DFT results

| Compound | Space group | Case | Theory | Remark | Result |
|---|---|---|---|---|---|
| ordered Zr0.5Ti0.5PtSi | Pmc2_1, #26 | Ni(Pt) center (next to 2 Pt, 4 Si, 4 Ti and 2 Zr), 1-in-8 replacement | HSE06 hybrid DFT | doubtful: the average over energy may be far from the value at the Fermi level itself, and can even change the other way | density of electronic states g(E) within roughly 0.4 eV on either side of the Fermi level 0.186 states/eV per atom |
| La5Ag3 | P4/mmm | - | r2SCAN+SOC | - | density of electronic states g(E) within roughly 0.4 eV on either side of the Fermi level 1.163 states/eV per atom |
| Zr3V3C (zirconium vanadium carbide) | Fd-3m, #227 | Ti(V) center (site 1 of 2), 1-in-12 replacement | BEEF-vdW | - | density of electronic states g(E) within roughly 0.4 eV on either side of the Fermi level 1.320 states/eV per atom |
| Ca8PtIn2 | P-1 | Sn substituting for In, 1 in 6 | vdW-DF-cx | - | density of electronic states g(E) within roughly 0.4 eV on either side of the Fermi level 0.694 states/eV per atom |
| 2H-tantalum disulfide | P6_3/mmc, #194 | Mo(Ta) center, 1-in-8 replacement | TM | doubtful: the cells may differ in a second way, such as a distortion that only some of them made, so their differences needn't come from the stated change | density of electronic states g(E) within roughly 0.4 eV on either side of the Fermi level 0.583 states/eV per atom |
| Au-Ag compound Au4Ag | I4/mmm, #139 | - | DFT-LDA | - | density of electronic states g(E) within roughly 0.4 eV on either side of the Fermi level 0.256 states/eV per atom |
| Sr-Ti-Pd compound SrTiPd6 | P4/mmm, #123 | - | HSE06 hybrid DFT | - | density of electronic states g(E) within roughly 0.4 eV on either side of the Fermi level 0.300 states/eV per atom |
| Ta-W compound TaW3 | P4/mmm, #123 | Mo(W) center (next to 8 W), 1-in-24 replacement | HSE06 hybrid DFT | - | density of electronic states g(E) within roughly 0.4 eV on either side of the Fermi level 0.331 states/eV per atom |
| Sc3ZrN4 (scandium zirconium nitride) | Cmmm, #65 | - | BEEF-vdW | - | density of electronic states g(E) within roughly 0.4 eV on either side of the Fermi level 0.165 states/eV per atom |
| Ba2Zn4Ga3Ge (barium zinc gallium germanide) | C222, #21 | Ga(Zn)^{0} center (site 1 of 3), 30-site supercell | r2SCAN meta-GGA | - | density of electronic states g(E) within roughly 0.4 eV on either side of the Fermi level 0.386 states/eV per atom |
| La3Co3Sb (lanthanum cobalt antimonide) | P6_3/m, #176 | Bi(Sb) center, 1-in-4 replacement | r2SCAN+rVV10 | doubtful: the cells may differ in a second way, such as a distortion that only some of them made, so their differences needn't come from the stated change | density of electronic states g(E) within roughly 0.4 eV on either side of the Fermi level 0.841 states/eV per atom; spin polarisation in the vicinity of the Fermi level -34.94 %; total magnetization of the cell 10.85 μ_B; highest spin moment of any atom 1.679 μ_B |
| ordered Ga0.4Al0.6 | R-3m, #166 | - | mBEEF | - | density of electronic states g(E) within roughly 0.4 eV on either side of the Fermi level 0.365 states/eV per atom |
| MgY8S4 (magnesium yttrium sulfide) | C2/m, #12 | Mg(Y)^{0} center (site 1 of 2), 26-site supercell | SG4 | - | density of electronic states g(E) within roughly 0.4 eV on either side of the Fermi level 0.754 states/eV per atom |
| Au-Sn-Bi compound AuSnBi2 | P4/nmm, #129 | Mn(Bi) center (5-fold site), 1-in-16 replacement | WC | - | density of electronic states g(E) within roughly 0.4 eV on either side of the Fermi level 0.556 states/eV per atom; spin polarisation in the vicinity of the Fermi level -3.00 %; total magnetization of the cell 3.703 μ_B; highest spin moment of any atom 3.843 μ_B |
| Sr3HfV2O9 (strontium hafnium vanadium oxide) | P-3m1, #164 | Bi(V) center, 1-in-4 replacement | DFT (PBEsol) | - | density of electronic states g(E) within roughly 0.4 eV on either side of the Fermi level 0.200 states/eV per atom; spin polarisation in the vicinity of the Fermi level 33.68 %; total magnetization of the cell 1.998 μ_B; highest spin moment of any atom 0.805 μ_B |
| disilicon carbide | I-4m2, #119 | Ga(Si) center (next to 4 C), 1-in-20 replacement | DFT (PBEsol) | - | density of electronic states g(E) within roughly 0.4 eV on either side of the Fermi level 0.191 states/eV per atom |
| Zr8N3O2 | C2/m, #12 | - | MS-B86bl | - | density of electronic states g(E) within roughly 0.4 eV on either side of the Fermi level 0.505 states/eV per atom |
| U-Ir-Sn compound UIrSn | P-62m, #189 | U(Ir)^{0} center (next to 6 Sn and 3 U), 27-site supercell | DFT (PBEsol) | - | density of electronic states g(E) within roughly 0.4 eV on either side of the Fermi level 1.962 states/eV per atom; spin polarisation in the vicinity of the Fermi level 58.50 %; total magnetization of the cell 20.44 μ_B |
| Mn2Ni5Ge (manganese nickel germanide) | Pbam, #55 | Vac(Ni)^{0} center (site 2 of 3), 32-site supercell | BEEF-vdW | - | density of electronic states g(E) within roughly 0.4 eV on either side of the Fermi level 0.568 states/eV per atom; spin polarisation in the vicinity of the Fermi level -13.29 %; total magnetization of the cell 37.59 μ_B; highest spin moment of any atom 3.537 μ_B |
| Ta5GaB2 (tantalum gallium boride) | Fmmm, #69 | Ga(Ta)^{0} center (3-fold site), 32-site supercell | r2SCAN+D3(BJ) | - | density of electronic states g(E) within roughly 0.4 eV on either side of the Fermi level 0.436 states/eV per atom |
| MgAg2Zn | Fm-3m | Cd substituting for Mg, 1 in 8 | DFT-LDA | - | density of electronic states g(E) within roughly 0.4 eV on either side of the Fermi level 0.269 states/eV per atom |
| ordered VMoGe1.5Si2.5 | Amm2, #38 | W(V) center (next to 3 Ge and 7 Si), 1-in-6 replacement | DFT (PBEsol) | - | density of electronic states g(E) within roughly 0.4 eV on either side of the Fermi level 0.333 states/eV per atom |
| WTiC2 (tungsten titanium carbide) | P31m, #157 | - | r2SCAN meta-GGA | - | density of electronic states g(E) within roughly 0.4 eV on either side of the Fermi level 0.408 states/eV per atom |
| Fe-Pd-Pt compound FePd4Pt4 | C2/m, #12 | - | HSE06 hybrid DFT | - | density of electronic states g(E) within roughly 0.4 eV on either side of the Fermi level 0.587 states/eV per atom; spin polarisation in the vicinity of the Fermi level -45.74 %; highest spin moment of any atom 3.792 μ_B |